Calculated properties

We ran DD-PBE0 on HSE06 geometries on the Mn_{Ga}–Sn_{Ga} pair in gallium(III) nitride (GaN) (0 charge state, S = 5/2, symmetry close to C1) and found that its total net spin on gallium atoms is 0.11 electrons, its total net spin on manganese atoms is 4.52 electrons, its total net spin on nitrogen atoms is 0.36 electrons and its total net spin on tin atoms is 0.01 electrons. When W on Ga's site in zinc-blende GaP in F-43m (charge +1, spin 1, about Td symmetry) is calculated with DD-PBE0 on HSE06 geometries, the total net spin on gallium atoms is 0.34 electrons, the total net spin on phosphorus atoms is 0.27 electrons and the total net spin on tungsten atoms is 1.39 electrons.